Computed values

r2SCAN+D4 predicts that a neutral As-site vacancy (site 4 of 4) in trigonal ordered AlP0.5As0.5 (space group P3m1) (periodic cell with 64 atoms) has a largest single-site spin moment (m_max) of 0.093 μ_B. HSE06 predicts that tetragonal Ba2SrMnSO5 (space group I4mm) has a largest single-site spin moment (m_max) of 2.605 μ_B. r²SCAN gives a (11-20) film of PtNiO2 (≈7-Å-thick layer with the outermost Ni substituted by Cr, indices in the ordered crystal's lattice basis) (remark: doubtful: the result may have an error that comes from the set-up or the analysis) a largest single-site spin moment (m_max) of 2.383 μ_B. HSEsol gives a (110)-oriented triclinic Ag2PdCoF6 surface (space group P-1) (d_slab = 12.8 Å) a largest single-site spin moment (m_max) of 3.219 μ_B. vdW-DF2 predicts that Li3CoO (space group R-3m) has a largest single-site spin moment (m_max) of 1.930 μ_B. r²SCAN gives a Zr-for-Nb substitution in rhombohedral NbGaF6 (space group R-3) (substituted fraction x = 1/4) a largest single-site spin moment (m_max) of 0.179 μ_B. LDA gives a sheet of monoclinic VCdI4 (space group C2/m) (thickness of 2 layers) a largest single-site spin moment (m_max) of 2.772 μ_B. r2SCAN+rVV10 predicts that a (001)-oriented tetragonal Ni8Sb surface (space group I4/mmm) (d_slab = 5.4 Å) has a largest single-site spin moment (m_max) of 0.689 μ_B.